Calculated properties

Task: estimate the GGA-PBEsol result for L12 FeCu3 (space group Pm-3m, cubic) (remark: not the ground state).
Answer: average DOS within approximately ±0.2 eV of the Fermi level 1.606 states/eV per atom, average electron speed at the Fermi level 1.497 10⁵ m/s, spin polarization near the Fermi level -86.10 %, Hill-averaged shear modulus GH 36.57 GPa, modulus of elasticity (Hill average) 102.1 GPa and elastic modulus C11 180.1 GPa

Q: What does r2SCAN-L give for TiPtPdZn (space group I-4m2) (on the lattice of ScPtPdZn)?
A: The average DOS within approximately ±0.2 eV of the Fermi level is 0.636 states/eV per atom and the average electron speed at the Fermi level is 2.190 10⁵ m/s.

Task: estimate the HISS result for ScRhCu4 (space group F-43m).
Answer: average DOS within approximately ±0.2 eV of the Fermi level 0.466 states/eV per atom

Q: What does r2SCAN+D3(BJ)-ATM give for Ti3Pd5 (space group P4/mmm, tetragonal) ((110) biaxial strain, ε = +0.8%)?
A: The average DOS within approximately ±0.2 eV of the Fermi level is 0.637 states/eV per atom.